First-principles data

DFT (r2SCAN) gives substitutional Sb on the Al site at the Al-core 90° Shockley partial in aluminum antimonide (No. 216) (Burgers vector 1/6⟨112⟩, line along ⟨110⟩, glide plane (111), core structure: glide set, with the double-period reconstruction, one defect per 17.5 Å of line) a Sb nearest-neighbour distance at the dislocation core (q = +1) of 2.77 Å, a Löwdin charge on Sb at the dislocation core in charge state +1 of 0.14 e, a m_Hirshfeld(Sb) at the dislocation core, q = +1 of 0.18 μB, a distance of the lowest-energy site from the dislocation core centre, charge state +1 of 3.0 Å and a ΔV/V (Voronoi) of its most favorable site in the clean core (q = +1) of 0.2 %.